DFT results

| crystal | case | theory | remark | result |
|---|---|---|---|---|
| amorphous Si2N2O with 1.7 NH2, 3.4 OH and 3.4 NH per nm² | recoil ejection of O from the surface, kick along the outward normal to the O atom, which has 2 O-Si bonds to the surface and lies 2.79 Å below the highest atom, 1.18 nm² cell at 0 K, one trajectory after a recoil of 17.06 eV | r2SCAN molecular dynamics | a learned potential made the glass | pull-back force on O at 43.6 fs 0.61 eV/Å; pull-back force on O at 52.6 fs 0.30 eV/Å |
| rearranged form of fluorinated wurtzite ZnO(10-10), with F | recoil ejection of O from the surface, kick along the outward normal to the O atom, which has 3 O-Zn bonds to the surface and lies 1.73 Å below the highest atom, 1.34 nm² cell at 0 K, one trajectory after a recoil of 7.284 eV | r2SCAN molecular dynamics | - | pull-back force on O at 5.88 fs 3.52 eV/Å; pull-back force on O at 12.64 fs 4.90 eV/Å; pull-back force on O at 20.09 fs 3.48 eV/Å; pull-back force on O at 32.65 fs 1.20 eV/Å; pull-back force on O at 49 fs 0.65 eV/Å; pull-back force on O at 70 fs 0.24 eV/Å |